DFT results

NiAsP [Pmn2₁] / r2SCAN meta-GGA / bare Drude plasma energy: 3.46 eV / minimum Drude plasma frequency over polarization directions: 3.12 eV / lowest plasmon frequency: 21.28 eV / solar absorptance αs (opaque): 45 % / visible light transmittance of a 10 nm film: 14 % / width of the hyperbolic frequency range: 0.00 eV